formula	space group	functional	result
Ba₅Br₅Ge	#12	r2SCAN+rVV10	imaginary part of the dielectric constant due to interband transitions at 3 eV 2.3; imaginary part of the dielectric constant due to interband transitions at 5 eV 2.4
LaHf2F11	Ibam	r2SCAN shifted to the HSE06 gap	n∞ 1.49; ε∞ 2.21; n at 589 nm 1.49; long-wavelength birefringence 0.010; birefringence Δn at 589 nm 0.011; Abbe number (νd) 92
MgNi₇P₂	#139	r²SCAN	resistivity–mean free path product along the worst axis 14.9 ×10⁻¹⁶ Ω m²
SrLaMnO4	I4mm	r2SCAN+U	imaginary part of the dielectric constant due to interband transitions at 3 eV 0.49; imaginary part of the dielectric constant due to interband transitions at 5 eV 1.6
YGa3Si	C2/m	r²SCAN	elastic modulus c11 114 GPa; elastic modulus c12 51.0 GPa; elastic modulus c13 39.3 GPa; elastic modulus c22 104 GPa; elastic modulus c23 47.9 GPa; elastic modulus c33 156 GPa
Cs₃F₉Na₂Zn	#164	r²SCAN	V/N 16.9 Å^3/atom
BaGa₂In	#62	r²SCAN	average interband ε₂ between 800 and 2500 nm 27
CuCo5S8	F-43m	r²SCAN	bulk modulus 116 GPa